First-principles data

Crystal & Space group & System & Functional & Remark & Result \\
\hline
Be2B3P7O24 & C222, No. 21 & - & r2SCAN+rVV10 & - & static dielectric constant 4 \\
DyMg5CuAg3 & R3m, No. 160 & - & DFT (r2SCAN) & - & enthalpy of formation -0.2 eV per atom \\
K2NbO3F & I4mm & - & r2SCAN+rVV10 & - & volume 15 Å³/atom \\
Cs2CrF6 & I4/mmm & - & r2SCAN+rVV10 & the magnetic order is undecided & magnetic moment 0.2 μB/atom \\
ZnGaAl2Sb4 & I-42m, No. 121 & - & DFT (r2SCAN) & - & density 4.86 g/cm^3; energy above the convex hull of competing phases 43 meV atom⁻¹; E_coh per atom 2.87 eV per atom; DOS(EF) 0.36 per eV per atom \\
ZrPt & Cmcm, No. 63 & wavelength: 633, thickness: 10 & DFT (PBEsol) & - & b* (yellowness/blueness) 4; chroma C* 4; solar absorptivity of a planar surface 43 %; luminous transmittance in daylight (10 nm film) 26 %; hyperbolic bandwidth 0.00 eV; difference in %R between polarizations (λ = 633 nm) 15 points \\
RbSrBi & P63/mmc & - & hybrid DFT (HSE06) & - & calculated smallest direct band-gap energy Eg,dir 0.38 eV \\
Na2HgHfO4 & P2/c & temperature: 300 & Boltzmann equation in PET-MAD, on a structure that the potential relaxed and DFT didn't & - & relative weight of the Wigner coherence term in κ_lat at 300 K (BTE with an ML interatomic potential) 28 %; proportion of heat-carrying phonon scattering due to 4-phonon interactions at 300 K (Peierls-Boltzmann equation, machine-learning force field) 13 %; phonon MFP at 50% of cumulative κL at 300 K from the Boltzmann transport equation with an MLIP 6.0 nm \\
Na2Ge3P3 & C2/m & - & r2SCAN, of the electrons alone, at long wavelengths & - & birefringence 0.533; optical refractive index 2.834 \\
Nb2Sn & Cmcm, No. 63 & element: Sn & PBEsol, harmonic & - & softest optical mode frequency at q = 0 in GGA-PBEsol (negative if unstable) 86 cm-1; ω_max(Γ) (PBEsol, no NAC) 223 cm-1; min ωph(q) over cell-doubling q (PBEsol, < 0 if imaginary) 55 cm-1; PBEsol minimum phonon frequency ω_min (negative if imaginary, otherwise set to 0) 0 cm-1; maximum phonon frequency (PBEsol) 232 cm-1; ⟨ωph⟩ from PBEsol 162 cm-1 \\
TaB & Pnma, No. 62 & - & PBEsol, quasi-harmonic to first order & - & direction-averaged linear CTE at 300 K from PBEsol 4.9 ppm/K; average αL (PBEsol, 300–1000 K) 5.9 ppm/K; average Grüneisen parameter at 300 K (PBEsol) 1.55 \\
Bi2FeCrO6 & R3, No. 146 & - & DFT (r2SCAN) & - & electron band mass 8.03 mₑ \\
La2YbTh & P4/mmm & - & DFT (r2SCAN) & - & magnetic moment 0.0 μB/atom \\
SrBrO2(ClO2) & Cm, No. 8 & - & DFT (r2SCAN) & - & calculated Eg 2.0 eV \\
Lu2ZrSb2 & P4/nmm, No. 129 & - & r2SCAN+rVV10, from the Fermi surface & - & mean plasma frequency 2.69 eV \\
Hf2TiCS2 & R3m, No. 160 & - & DFT (r2SCAN) & - & enthalpy of formation -1.5 eV per atom \\